First-principles data

With PET-OMAD-S (machine-learned potential), we obtain for a neutral P vacancy in HfRh6SiP3 (space group P-6) (33-atom cell, from the pure elements) (remark: doubtful) a formation energy of 2.74 eV.

With PET-MAD-S 1.6 (machine-learned potential), we obtain for the point defect Cu(Si)[0] in SrCuGaSi2 (space group I-4m2) (25-atom supercell, elemental reference states) a formation energy of -0.11 eV.

Calculations on the point defect V(Sb)[0] (site 2 of 2) in Sr8BiSb5 (space group I-4) (28-atom supercell, elemental reference states) with r2SCAN+SOC (remark: doubtful: it includes the strain energy of another functional's geometry) yield a formation energy of 1.03 eV.

Calculations on the point defect V(S)[0] (next to 1 Sn and 2 Zr) in SnZr2MoS8 (space group C2/m) (24-atom supercell, elemental reference states) with r2SCAN yield a formation energy of 1.97 eV.